First-principles data

1. MoSe$_{7}$TeTi$_{2}$Zr in Pm, monoclinic: rev-vdW-DF2 (remark: doubtful: the cell and its end members may not have kept one structure) energy of mixing from Ti2Zr2Se7Te and Ti2Mo2Se7Te in the Pm structure 31.97 meV/atom